Compound; Space group; Functional; N(E) within ~0.4 eV of E_F [states/eV per atom]; Degree of spin polarisation around E_F [%]; Highest spin magnetic moment among all atomic sites [μ_B]
Sc2Co3Pt; R-3m; PBEsol; 1.021; -32.76; 1.074